Crystal; System; Theory; Remark; Result
Si2H6* → SiH3SiH2* + H* on acac-precovered Ru(0001) (2.5 acac/nm²); 1.59 nm² cell, acac: acetylacetonate; rev-vdW-DF2; "this method missed its lab check on clean surfaces' barriers; an adsorbate has partly split; an adsorbed state may be short-lived; it may split as it lands"; intrinsic activation energy of the surface step, from the adsorbed reactant 0.07 eV
the reaction N2H4* → NH2NH* + H* on Ir(111) precovered with 7.8 CO per nm²; 1.03 nm² cell; r2SCAN+rVV10//rev-vdW-DF2; "the same calculation in rev-vdW-DF2 missed its lab check on clean surfaces' barriers; the layer rearranges into a higher form than its reference, and a lower one may exist"; "intrinsic activation energy of the surface step, from the adsorbed reactant 0.86 eV; reverse activation energy relative to the separately adsorbed products 1.00 eV; ΔETS relative to the clean surface (gas-phase reference for both) 0.37 eV"